α-cristobalite SiO2(101) with 4.9 single silanols per nm², C atom (in C4H10O2Sb; bonded to 2 H, O and C; C-O 1.43 Å, C-C 1.51 Å) of the adsorbed product of the step O-H* + Sb(OEt)3 → O-Sb(OEt)2* + EtOH, coverage 0.61 per nm²
functional: HSE06 ΔSCF on r2SCAN+rVV10 geometries
remark: not checked against measurements; the product may have lower forms; less sure, as electrons probably drifted into a level that the hole pulls down
core-level C 1s binding-energy shift (relative to C bonded to 2 H, O and C in gaseous Sb(OEt)3): -0.31 eV

clean β-Si3N4(0001) surface, C atom (in C6H14NSi; bonded to 2 H and C, and to Si of the surface; C-C 1.58 Å, C-surface Si 1.88 Å) of reacted SiH3(NiPr2) (split into C6H14NSi (on N and Si), H (on Si) and 2 × H (on N)), coverage 0.67 per nm²
functional: r2SCAN ΔSCF on r2SCAN+rVV10 geometries
remark: not checked against measurements; the surface is metastable, as it has a lower form; other products may be lower
C 1s CLS vs. the C site with 3 H and one C as bonded neighbors in gas-phase SiH3(NiPr2): -0.63 eV
initial-state C 1s binding energy shift with respect to C bound to 3 H and another C in gaseous SiH3(NiPr2): 1.08 eV
C 1s final-state shift vs. C with 3 H and one C as nearest neighbors in SiH3(NiPr2) vapor: -1.71 eV

hydroxylated α-Al2O3(0001) slab carrying 15.3 bridging OH groups per square nanometer of surface, C atom (in a molecule with no bond to the surface; bonded to 2 H and 2 C; one of 2 alike) of intact adsorbed BuOH, coverage 0.73 per nm²
functional: HSE06 ΔSCF on r2SCAN+rVV10 geometries
remark: not checked against measurements
core-level C 1s binding-energy shift (relative to C bonded to 2 H and 2 C in gaseous BuOH, a mean over 2 such atoms): -0.89 eV

hydroxylated monoclinic HfO2 (-111) facet with 2.3 terminal OH and 2.3 μ-OH groups per nm², C atom (in C3H9HfNO; bonded to 3 H and N) of the adsorbed product of the step (O)2Hf(NEtMe)2* + H2O → (O)2Hf(NEtMe)(OH)* + HNEtMe (earlier: Hf(NEtMe)4 binds at O-H and loses NEtMe as HNEtMe, then the grafted group loses NEtMe as HNEtMe to another O-H), coverage 0.76 per nm²
functional: PBEsol ΔSCF on r2SCAN+rVV10 geometries
remark: not checked against measurements; the product may have lower forms
C 1s CLS referenced to C bonded to 3 H and N in free Hf(NMeEt)4, average of 4 like atoms: -0.19 eV